Simulation summary

We ran r²SCAN ΔSCF on HSE06 geometries on a Si atom (bonded to 4 Si at 2.35 to 2.39 Å; 2.3 Å from the defect's centre; 3.3 Å into the Si from the interface) at a Si vacancy (charge -1; spin moment 1 μB; 4.8 Å into the Si from the interface) in a stack of SiO2 on Si(001) (model 3) (remark: atoms' shifts narrowly missed their lab check; one small model of the interface; the mean of any spin-split line; atoms move off their sites; the frozen core made Si's shifts 12% too large in test molecules) and found that its ΔBE (Si 2p, same atom, with defect minus without) is -0.47 eV.